Calculated properties

We ran HSE06 hybrid DFT on a substitutional Nb impurity in Si (charge 0, spin 1/2, about D2d symmetry, nucleus: Si with 3 Si at 2.34 to 2.35 Å and 1 Nb at 2.51 Å, 2.51 Å from the atom with the most spin, mean of 4 alike) (remark: the isotropic part lacks core polarization) and found that its smallest-magnitude principal value of the ²⁹Si hyperfine tensor is 29.7 MHz, its ²⁹Si A-tensor principal component of second-largest magnitude is 30.9 MHz and its ²⁹Si principal hyperfine coupling constant of largest magnitude is 34.8 MHz.
When a N substitutional on O adjacent to a N substitutional on O in low quartz (O$_2$Si) (charge +1, spin 1/2, about C1 symmetry, nucleus: Si with 3 O at 1.59 to 1.62 Å and 1 N at 1.87 Å, 1.87 Å from the atom with the most spin) is calculated with HSE06 hybrid DFT (remark: the isotropic part lacks core polarization), the smallest-magnitude principal value of the ²⁹Si hyperfine tensor is 8.51 MHz, the ²⁹Si A-tensor principal component of second-largest magnitude is 12.6 MHz and the ²⁹Si principal hyperfine coupling constant of largest magnitude is 13.6 MHz.
When a Mn substitutional on Si in 4H-CSi (space group P6$_3$mc, #186) (4H polytype, charge -1, spin 2, on the quasi-cubic site of Si, about Cs symmetry, nucleus: Si with 4 C at 1.87 to 1.91 Å, 3.1 Å from the atom with the most spin, mean of 3 alike) is calculated with HSE06 hybrid DFT (remark: the isotropic part lacks core polarization), the smallest-magnitude principal value of the ²⁹Si hyperfine tensor is -8.07 MHz, the ²⁹Si A-tensor principal component of second-largest magnitude is -8.37 MHz and the ²⁹Si principal hyperfine coupling constant of largest magnitude is -10.3 MHz.
When Pt on Si's site in beta-Si3N4 (space group P63/m) (charge +1, spin 1/2, about Cs symmetry, nucleus: Si with 4 N at 1.72 to 1.75 Å, 2.98 Å from the atom with the most spin, mean of 2 alike) is calculated with HSE06 hybrid DFT (remark: the isotropic part lacks core polarization), the smallest-magnitude principal value of the ²⁹Si hyperfine tensor is -5.11 MHz, the ²⁹Si A-tensor principal component of second-largest magnitude is -5.27 MHz and the ²⁹Si principal hyperfine coupling constant of largest magnitude is -7.68 MHz.